{"compound": "LaRh₆GeSi₃", "space_group": "No. 187", "method": "r2SCAN meta-GGA", "interband ε2 (3 eV)": 15, "interband ε2 (5 eV)": 8.6}
{"compound": "MgZr₂Au₆", "space_group": "No. 12", "method": "r2SCAN meta-GGA", "interband ε2 (0.5 eV)": 42, "interband ε2 (0.75 eV)": 33, "interband ε2 (1 eV)": 25, "interband ε2 (1.25 eV)": 22, "interband ε2 (1.5 eV)": 20, "interband ε2 (2 eV)": 19}
{"compound": "Ta₆MnAl", "space_group": "No. 200", "method": "r2SCAN meta-GGA", "interband ε2 (0.5 eV)": 87, "interband ε2 (0.75 eV)": 71, "interband ε2 (1 eV)": 63, "interband ε2 (1.25 eV)": 54, "interband ε2 (1.5 eV)": 46, "interband ε2 (2 eV)": 31}
{"compound": "Ba₂Au₄Zn₃Sn", "space_group": "No. 115", "method": "r2SCAN meta-GGA", "interband ε2 (3 eV)": 5.6, "interband ε2 (5 eV)": 5.5}
{"compound": "ordered Hf₀.₅Zr₀.₅Ni₃", "space_group": "No. 194", "method": "r2SCAN meta-GGA", "interband ε2 (3 eV)": 22, "interband ε2 (5 eV)": 8.1}
{"compound": "In₂GaF₆", "space_group": "No. 12", "method": "r2SCAN meta-GGA", "interband ε2 (3 eV)": 0.36, "interband ε2 (5 eV)": 0.48}
{"compound": "Pt₇AlSn₂", "space_group": "No. 139", "method": "r2SCAN meta-GGA", "interband ε2 (3 eV)": 14, "interband ε2 (5 eV)": 6.9}
{"compound": "Sc₅Cu₂Sb", "space_group": "No. 140", "method": "r2SCAN meta-GGA", "interband ε2 (0.5 eV)": 59, "interband ε2 (0.75 eV)": 52, "interband ε2 (1 eV)": 40, "interband ε2 (1.25 eV)": 25, "interband ε2 (1.5 eV)": 19, "interband ε2 (2 eV)": 11}